Crystal	Space group	Functional	Remark	Lowest optical-branch frequency at the BZ center (negative for an imaginary mode) [cm^-1]
Hf2FePtSb2	I-42d	PET-OMat-S (machine-learned potential)	-	95.89
Au3V2	P4/nmm, no. 129	DFT (r2SCAN)	doubtful	49.87
Ga2PtY2	C2/m, no. 12	PET-OMAD-S (machine-learned potential)	-	64.98
PdScY	Pnma, no. 62	DFT (PBEsol)	-	61.70
MnGaSi	I4/mmm	DFT (PBEsol)	-	83.02
NiPt2Ru3	Cm, no. 8	DFT (PBEsol)	-	102.1
Cs2NiRh2S4	Fmmm, no. 69	MACE-MPA-0 (machine-learned potential)	doubtful: it relaxed to a cell whose proportions differ from the given one's by over 8%	51.18
MgSc5N6	C2/m	DFT (PBEsol)	-	218.3
CoInRhSc	F-43m, no. 216	SevenNet-0 (machine-learned potential)	-	108.2
Fe5Ni2PdPt2	Pmmm, no. 47	DFT (PBEsol)	-	45.46
Ru5Si4Ti	P4/mmm, no. 123	DFT (PBEsol)	-	64.04
Mg2FeGa3	P63/mmc	DFT (PBEsol)	-	59.69